First-principles data

Formula; System; Method; Remark; Result
densified a-SiO2 with one extra Rh atom; q = 0, average of the lowest-energy sites of the cells; r2SCAN; "this method missed its lab check; the glass is a bond-switching model"; distance from Rh to its nearest atom 1.97 Å
coordination of the C6H5O7³⁻ ligand to [VO(H2O)5]²⁺ that forms [VO(C6H5O7)(H2O)2]⁻ and liberates 3 H2O under aqueous conditions; ligand, in any protonation state: citrate; PBE0-D3(BJ)/SMD//B3LYP-D4 with 12 explicit outer waters; "the same calculation in ωB97M-V/SMD missed its lab check; the method's mean absolute error on like measurements is 3.3 log units; a structure keeps a stray imaginary mode"; log10 of the binding constant at 25 °C 15.7
H3PO4-assisted hydrolysis of the Si–Ge bond in the SiGe cluster model SiH3-GeH3 in aqueous solution; 1 M etchant, +3 explicit H2O, direct reaction, no adduct formed; ωB97M-V/C-PCM//B3LYP-D4; "this method missed its lab check; ωB97M-V's barriers for Ge and SiGe are far above those from measured etch rates"; "Gibbs energy barrier at 25 °C (largest rise from the reactants or any minimum reached first) 127.9 kJ/mol; log10 of the Eyring rate per bond in s⁻¹ (25 °C, 1 mol/L of etchant) -9.6"
Int-1 of the acidic (H3O⁺) hydrolysis of Si–O in the SiO2 model cluster Si(OSiH3)F2–OSiH3 (aqueous); "4 further explicit waters, etchant at 1 mol/L, associative path; at this point: adduct"; ωB97M-V/SMD//B3LYP-D4; -; "Si-O Wiberg bond order (bond to the leaving group) 0.66; intrinsic atomic orbital charge on the central Si 1.98 e; intrinsic atomic orbital charge on the leaving O -1.00 e"
fluorinated β-Ga2O3(010), with 11.6 F per nm²; ligand transfer F* + SiCl2(CH3)2 → Cl* + SiFCl(CH3)2, which hands Cl to a top Ga atom (originally bonded to 3 F and 2 O), 1.37 nm² cell; r2SCAN+rVV10; "this method missed its lab check on barriers; a more strongly bound state lies off this path; the ligand ends on another atom; the surface is metastable, as it has a lower form"; overall barrier (largest rise from any state to a later one, desorption included) 0.42 eV
the reaction Al(CH3CH(CH2)CH3)(EtCp)* → Al(EtCp)* + CH3CH(CH2)CH3* on Al-terminated Ni2Al3(10-11); -; harmonic transition-state theory on optB88-vdW//rev-vdW-DF2; "the same calculation in rev-vdW-DF2 missed its lab check on barriers; an adsorbate's ring lies on the surface, and has nearly left its metal"; "log10 of the forward rate constant in s⁻¹ (200 °C) 6.2; log10 of the forward rate constant in s⁻¹ (300 °C) 7.3; log10 of the forward rate constant in s⁻¹ (400 °C) 8.1"
amorphous oxide with a metal composition of In:Ga:Zn = 2:1:3; "In atom (neighbours O at 2.05, 2.17, 2.20, 2.22 and 2.26 Å; nearest metal Zn at 3.29 Å; 2.57 Å from the defect) at interstitial H (charge +1; as a hydroxyl; nearest metals In at 2.5 Å, In at 2.6 Å, Ga at 2.6 Å, Zn at 2.7 Å and In at 2.7 Å)"; r2SCAN; "such values missed their lab check, which had only other elements; a learned potential made the glass"; "quadrupole coupling C_Q of ¹¹⁵In -256 MHz; field-gradient asymmetry η 0.86"
H/Ge(100)-(2×1) (1 H on each dimer atom); ordered monolayer of the alkene C14H25F3 (Ge-H* + R-CH=CH2 → Ge-CH2CH2R*, R = 12,12,12-trifluorododecyl), surface density 3.13 molecules per nm², 2 in each cell; rev-vdW-DF2; -; "number of gauche bonds in the tails 0 per cell; mean number of bonds to the surface 1 per molecule; mean bond length from the molecule's C to the surface's Ge 2.00 Å"